Crystal & Symmetry & Theory & Result \\
\hline
V10Co & C2/m & DFT-r2SCAN & nearest neighbours (V–V) 2.47 Å; nearest neighbours (V–Co) 2.52 Å \\
WMnRu2 & Fm-3m & DFT-r2SCAN & nearest neighbours (Mn–Ru) 2.65 Å; nearest neighbours (W–Ru) 2.65 Å \\
Sr3Au8Al3 & C2/m & DFT-r2SCAN & nearest neighbours (Au–Al) 2.53 Å; nearest neighbours (Sr–Au) 3.04 Å \\
Rb2KTlBr6 & P21/c & r2SCAN+rVV10 & nearest neighbours (Tl–Br) 2.74 Å; nearest neighbours (K–Br) 3.14 Å; nearest neighbours (Rb–Br) 3.40 Å \\
Bi2CuRhO6 & P21/c & r2SCAN+U & nearest neighbours (Cu–O) 1.96 Å; nearest neighbours (Rh–O) 2.00 Å; nearest neighbours (Bi–O) 2.26 Å \\
MgZrMn4 & F-43m & DFT-r2SCAN & nearest neighbours (Mn–Mn) 2.59 Å; nearest neighbours (Mg–Mn) 3.05 Å; nearest neighbours (Zr–Mn) 3.05 Å \\
LuF3 & P-3m1 & DFT-r2SCAN & nearest neighbours (Lu–F) 2.13 Å \\
qtz-C8H4F6N4Zn & - & r2SCAN+rVV10 & nearest neighbours (C–H) 1.08 Å; nearest neighbours (C–F) 1.34 Å; nearest neighbours (C–N) 1.34 Å; nearest neighbours (Zn–N) 1.99 Å \\
Y3Sb2P & P-3m1 & r2SCAN+rVV10 & nearest neighbours (Y–P) 2.89 Å; nearest neighbours (Y–Sb) 3.05 Å \\
Pr3MnBi5 & P63/mcm & r2SCAN+rVV10 & nearest neighbours (Mn–Bi) 2.96 Å; nearest neighbours (Bi–Bi) 3.23 Å; nearest neighbours (Pr–Bi) 3.24 Å \\
Ac4AuI5 & C2/m & r2SCAN+rVV10 & nearest neighbours (Au–Ac) 3.07 Å; nearest neighbours (Ac–I) 3.40 Å \\
Y4Rh9Ga5 & R-3m & DFT-r2SCAN & nearest neighbours (Rh–Ga) 2.49 Å; nearest neighbours (Y–Rh) 3.04 Å; nearest neighbours (Y–Ga) 3.20 Å \\
Ba2ScO3F & P4/nmm & DFT-r2SCAN & nearest neighbours (Sc–O) 2.00 Å; nearest neighbours (Sc–F) 2.54 Å; nearest neighbours (Ba–O) 2.64 Å \\
La3Co4Sn4 & C2/m & DFT-r2SCAN & nearest neighbours (Co–Sn) 2.51 Å; nearest neighbours (La–Co) 3.19 Å \\
Li3Au & Fm-3m & DFT-r2SCAN & nearest neighbours (Li–Au) 2.71 Å; nearest neighbours (Li–Li) 2.71 Å \\
La2Pt3Sn5 & Cmc21 & DFT-r2SCAN & nearest neighbours (Pt–Sn) 2.68 Å; nearest neighbours (La–Pt) 2.92 Å; nearest neighbours (La–Sn) 3.25 Å \\